First-principles data

crystal & space group & system & method & remark & result \\
\hline
kesterite SnBeCu2Se4 & - & aluminum on the beryllium site & hybrid DFT (HSE06) & - & transition level above valence band (+1/0) 1.19 eV; transition level below conduction band (+1/0) 0.01 eV \\
InBa3Cl3F6 & P6_3/m & (31-40) surface plane, terminated by 2 Cl over BaCl (out of BaClF6), 2 F (out of BaClF6), Ba, Ba, In, 2 Cl, BaClF4 (out of BaClF6), 6 F (out of BaClF6) and Ba, from the bulk band edges & DFT (r2SCAN) & - & electron affinity 2.08 eV \\
potassium molybdenum chloride KMoCl5 & C2/c & - & r2SCAN+U+rVV10 & - & energy of formation -1.37 eV per atom \\
niobium iridium gallium antimonide Nb2Ir2GaSb & I-42d & arsenic on the antimony site, Δμ at the growth limit of lowest defect ΔH_f & r2SCAN with HSE06 band edges & - & formation energy with Fermi level in mid gap 0.12 eV \\
calcium zinc arsenide CaZn2As2 & P-3m1 & cobalt on the zinc site & r2SCAN with HSE06 band edges & - & emission width at 300 K (electron capture at charge 0) 0.23 eV \\
magnesium iron chromium oxide MgFeCrO4 & Imma & (110) surface plane, terminated by half a plane of Mg over 2 O, from the bulk band edges & hybrid DFT (HSE06) & - & ionization potential 5.76 eV \\
lanthanum iron oxide La2Fe2O7 & Fd-3m & (111) surface plane, terminated by 3 O over O and La3Fe and, on the other side, terminated by 3 O over LaFe3 & DFT (r2SCAN) & - & mean surface energy 0.60 J/m²; mean tensile surface stress averaged over directions 3.1 N/m \\
intermetallic Zr3TiZn8 & R3m & (01-12) surface plane, terminated by 6 Zn over 2 Zr and, on the other side, terminated by ZrTi over 2 Zn & DFT (r2SCAN) & - & mean surface energy 1.69 J/m²; mean tensile surface stress averaged over directions 1.5 N/m \\
Ga4SbAs3 & P-43m & - & r2SCAN+rVV10 & - & volume 23.9 Å³ per atom \\
intermetallic La3NiIr2Zn3 & P-62m & (0001) surface plane, terminated by La3Ni over Ir2Zn3 & DFT (r2SCAN) & - & work function 2.74 eV \\
Nb0.25Au0.75 & Im-3m & random alloy & DFT (r2SCAN) & The cell didn't keep the structure that is given, since it was strained by 20%, so its values are those of a distorted form & mixing energy -56.0 meV/atom; interaction parameter -0.299 eV per shared site; density 16.14 g/cm³; volume above Vegard's law 7.7 % \\
Al4Sb3As & P-43m & carbon on the arsenic site & r2SCAN+rVV10 with HSE06 band edges & - & transition level above valence band (0/-1) 0.09 eV; transition level below conduction band (0/-1) 1.33 eV \\